1. MoB2S4 (P3): MPB, on r²SCAN+rVV10 with the gap of HSE06 min. pitch of two adjacent waveguides operating at 1310 nm 1011 nm
2. Cs2Cu2TiSe4 (P42/mcm): MPB, on r²SCAN+rVV10 with the gap of HSE06 min. pitch of two adjacent waveguides operating at 1310 nm 1425 nm
3. YCu3Te3 (R-3): MPB, on r²SCAN with the gap of HSE06 min. pitch of two adjacent waveguides operating at 1310 nm 873 nm
4. InGaAl5Sb5As2 (P1): MPB, on r²SCAN with the gap of HSE06 min. pitch of two adjacent waveguides operating at 1310 nm 901 nm
5. LiCu3Re6Te3S8 (R-3c): MPB, on r²SCAN with the gap of HSE06 min. pitch of two adjacent waveguides operating at 1310 nm 963 nm
6. Cu3NbTe2S2 (Cmm2): MPB, on r²SCAN with the gap of HSE06 min. pitch of two adjacent waveguides operating at 1310 nm 1066 nm
7. Sc15Sb17S48 (P1), gap: HSE06, wavelength: 1310, height: 262: MPB, on r²SCAN with the gap of HSE06 min. pitch of two adjacent waveguides operating at 1310 nm 968 nm
8. Cu4Re6Te3S8 (R-3c): MPB, on r²SCAN with the gap of HSE06 min. pitch of two adjacent waveguides operating at 1310 nm 917 nm
9. YSb3Se6 (Pmn21): MPB, on r²SCAN with the gap of HSE06 min. pitch of two adjacent waveguides operating at 1310 nm 812 nm
10. Pt5Hf4GeS20 (C2/m): MPB, on r²SCAN+rVV10 with the gap of HSE06 min. pitch of two adjacent waveguides operating at 1310 nm 910 nm
11. Pt3B8S14 (P-3): MPB, on r²SCAN+rVV10 with the gap of HSE06 min. pitch of two adjacent waveguides operating at 1310 nm 1036 nm
12. Pt2HfS6 (P-31m): MPB, on r²SCAN+rVV10 with the gap of HSE06 min. pitch of two adjacent waveguides operating at 1310 nm 918 nm
13. Na2Cu2TiSe4 (P4_2/mcm): MPB, on r²SCAN+rVV10 with the gap of HSE06 min. pitch of two adjacent waveguides operating at 1310 nm 1282 nm
14. LaMg5Sb9Se9S11 (Cm): MPB, on r²SCAN with the gap of HSE06 min. pitch of two adjacent waveguides operating at 1310 nm 1112 nm
15. MgGeSe2 (R-3m): MPB, on r²SCAN with the gap of HSE06 min. pitch of two adjacent waveguides operating at 1310 nm 842 nm